First-principles data

Formula; Symmetry; System; Functional; Remark; Result
YMo₂SbO₉; C2/c; Vac_O, frac. coords [0.08, 0.01, 0.9], Wyckoff symbol 8f; r2SCAN with HSE06 band edges; -; "transition level ε(2+/+) measured from the VBM 2.31 eV; transition level ε(2+/+) measured down from the CBM 1.92 eV; transition level ε(+/0) measured from the VBM 3.53 eV; transition level ε(+/0) measured down from the CBM 0.70 eV; transition level ε(0/−) measured from the VBM 3.70 eV; transition level ε(0/−) measured down from the CBM 0.53 eV"
GaAs; -; (Mg_Ga + Vac_Ga) complex; r2SCAN; "Mg_Ga–v_Ga(0) can rearrange into a lower defect; the host may rearrange around Mg_Ga–v_Ga(0); Mg_Ga–v_Ga can rearrange into a lower defect"; transition level ε(0/2−) measured from the VBM 0.26 eV
CaF₂; Fm3̄m; La_Ca; HSE06; "the host may rearrange around La_Ca(-1); the host may rearrange around La_Ca(-2); some electrons of La_Ca(-2) may be the host's own; a lower state of La_Ca(-2) may be missing"; "transition level ε(−/2−) measured from the VBM 9.35 eV; transition level ε(−/2−) measured down from the CBM 0.11 eV"
LiBaAs; P-6m2; Li vacancy; HSE06; -; "transition level ε(3+/−) measured from the VBM 0.13 eV; transition level ε(3+/−) measured down from the CBM 1.10 eV"
W₂SeS₃; Pm; Vac_W, 1b site (0.49, 0.5, 1.0); r2SCAN+rVV10 with HSE06 band edges; further charges may be stable; "transition level ε(0/−) measured from the VBM 0.41 eV; transition level ε(0/−) measured down from the CBM 1.13 eV; transition level ε(−/2−) measured from the VBM 0.82 eV; transition level ε(−/2−) measured down from the CBM 0.71 eV; transition level ε(2−/3−) measured from the VBM 1.30 eV; transition level ε(2−/3−) measured down from the CBM 0.23 eV"
Ti2Ni2GaSb; I-42d; Ga vacancy; r2SCAN with HSE06 band edges; further charges may be stable; "transition level ε(3+/2+) measured from the VBM 0.20 eV; transition level ε(3+/2+) measured down from the CBM 0.51 eV; transition level ε(2+/+) measured from the VBM 0.30 eV; transition level ε(2+/+) measured down from the CBM 0.41 eV; transition level ε(+/0) measured from the VBM 0.41 eV; transition level ε(+/0) measured down from the CBM 0.30 eV"
Sr₂Bi₂O₇; Imma; W_Bi, 4d position, fractional coordinates 0.25, 0.25, 0.75; HSE06; further charges may be stable; "transition level ε(+/0) measured from the VBM 1.66 eV; transition level ε(+/0) measured down from the CBM 0.01 eV"
monoclinic HfO₂; -; (Lu_Hf + Si_Hf) complex; HSE06; -; "transition level ε(0/−) measured from the VBM 0.98 eV; transition level ε(0/−) measured down from the CBM 4.70 eV"